CdZnTe2 (P-4m2), +2.4% biaxial strain in the (110) plane, other dimensions held by DFT-PBE → direction-averaged hole mass mh (harmonic mean) 0.151 m_e, E(ε) − E(0) 9.945 meV atom⁻¹, avg. in-plane stress (+ = tension) 1.972 GPa
Ge2Si5C5 (Cm), at 4 GPa by DFT-PBE (remark: doubtful: the cells may differ in a second way, such as a distortion that only some of them made, so their differences needn't come from the stated change) → mean atomic volume 13 Å³ per atom
In2GaSbAs2 (No. 44) by revTPSS → formation enthalpy -0.2 eV per atom
Rb2ScAgCl6 (No. 123), +3% uniaxial strain along [110], other dimensions held by DFT-PBEsol → calculated energy gap 1.8 eV
WGeSi (No. 107), +3.38% shear strain between [100] and [001] by LDA (VWN) → density of states within about 0.2 eV of the Fermi energy 0.178 states/eV per atom, avg. Fermi velocity vF 4.887 10⁵ m/s
GaAlP2 (No. 160), +1.2% biaxial strain in the (0001) plane by DFT-PBEsol (remark: without LO-TO splitting) → highest Γ-point phonon frequency 426 cm⁻¹
SnGe (No. 166), -1.5% biaxial strain in the (0001) plane by DFT (LDA) → E(ε) − E(0) 4.704 meV atom⁻¹, avg. in-plane stress (+ = tension) -1.869 GPa
TiTa2Nb2Ru5 (No. 123) by DFT-r2SCAN → density of states within about 0.2 eV of the Fermi energy 0.816 states/eV per atom
SnPN3 (Amm2) by PBE+D3(BJ) → direction-averaged hole mass mh (harmonic mean) 0.887 m_e
L10-ordered MnGa, at 3 GPa by DFT-PBEsol → net magnetization 1.2 μ_B/atom
L12 Pt3Ga, +1.5% uniaxial strain along [111] by WC → density of states within about 0.2 eV of the Fermi energy 0.650 states/eV per atom, avg. Fermi velocity vF 3.484 10⁵ m/s
YCr3Co4O12 (Im-3) by PBE+U → mean atomic volume 9 Å³ per atom
zinc blende InAs (No. 216), -1.5% uniaxial strain along [111] by GFN1-xTB (tight binding) → lowest optical phonon frequency at Γ (imaginary shown as negative) 229.7 cm⁻¹
CsRbCl2 (P4/mmm), -1% biaxial strain in the (001) plane by DFT-PBE → mean atomic volume 34 Å³ per atom
Ni2Cu (Fm-3m), at 20 GPa by PET-OMat-S (machine-learned potential) → mean atomic volume 12 Å³ per atom
Sr2TiSnO6 (I4/m), +1% uniaxial strain along [001] by DFT-PBE → average strain perpendicular to the loading direction -0.299 %